DFT results

r2SCAN run on NbCrSi [Pnma] finished: electrons per atom (filled shells, Nb 4d) = 4.4, band centre from the Fermi level (filled shells, Nb 4d) = -2.61 eV, electrons per atom (filled shells, Cr 3d) = 5.1, band centre from the Fermi level (filled shells, Cr 3d) = -2.30 eV, electrons per atom (filled shells, Si 3p) = 3.0, band centre from the Fermi level (filled shells, Si 3p) = -3.71 eV
r2SCAN run on MnFe3Pt12 [P4/mmm] finished: log moment slope with log volume = 0.48, hydrostatic bulk modulus = 243 GPa
r2SCAN run on BaNi3Sb2 [C2/m] finished: mean Bader basin volume (Ba) = 28.1 Å³, mean Bader basin volume (Ni) = 14.3 Å³, mean Bader basin volume (Sb) = 27.6 Å³
HSE06 run on Hg(HF2)2 [Fddd] finished: calculated band gap = 4.76 eV
r2SCAN run on LaCuMgSe3 [P21/m] finished: band centre from the valence band top (filled shells, Se 4p) = -2.85 eV
r2SCAN run on Ti3GaC [Pmmm] finished: field gradient Vzz (Ga) = 8.36 ×10²¹ V/m², field gradient's asymmetry (Ga) = 0.04, quadrupole coupling size (Ga) = 34.6 MHz, highest NQR line (Ga) = 17.3 MHz, field gradient Vzz (C) = -0.62 ×10²¹ V/m², field gradient's asymmetry (C) = 0.60
r2SCAN+rVV10 run on Pb5Bi2Se8 [P-3m1] finished: energy of formation = -0.59 eV/atom
r2SCAN run on ordered HfGe0.5Si0.5 [P2_1/m] finished: plasma frequency = 2.69 eV, rms Fermi velocity = 5.27 ×10⁵ m/s, resistivity times mean free path = 37.2 ×10⁻¹⁶ Ω m², lowest plasma frequency = 2.52 eV, highest plasma frequency = 2.80 eV, resistivity times mean free path along best axis = 34.1 ×10⁻¹⁶ Ω m²